First-principles data

[r2SCAN-D4//ωB97X-D3(BJ)] protolytic elimination of CH4 from AlH(CH3)2 + HCOOH to form AlH(HCOO)(CH3) in the gas phase: 298 K reaction enthalpy = -216.5 kJ mol⁻¹
[HSE06 ΔSCF] amorphous HfO2 on an amorphous In2O3 substrate, In atom (bonded to 6 O at 2.06 to 2.37 Å; 7.0 Å into the amorphous In2O3 from the interface) in a stack (remark: atoms' shifts narrowly missed their lab check; one small model of the interface): In 3d XPS peak shift towards higher binding energy from the average position inside the amorphous In2O3 = 0.05 eV
[DD-PBE0 on HSE06 geometries] diamond cubic Si [Fd-3m], interstitial Cd, charge +1, spin 1/2, about Td symmetry, nucleus: Si with 4 Si at 2.35 Å, 9.73 Å from the atom with the most spin, mean of 12 alike (remark: this charge is never the stable one; probably depends on the cell's size; the isotropic part lacks core polarization): ²⁹Si Fermi contact term = -3.60 MHz, ²⁹Si anisotropic hyperfine parameter b (with A∥ = a + 2b) = -0.29 MHz
[LAK on r2SCAN geometries] amorphous InZnO_x (In/Zn = 1/1), In atom (bonded to 4 O and 1 H; to 5 O without the defect; 1.79 Å from the defect) at interstitial H (charge -1; as H on metal; nearest metals Zn at 1.7 Å, In at 1.8 Å, Zn at 2.7 Å, Zn at 2.8 Å and Zn at 2.8 Å) (remark: such values missed their lab check, which had only other elements; a learned potential made the glass; usually not the lowest form at this charge): ¹¹⁵In nuclear quadrupole coupling constant (C_Q) = 318 MHz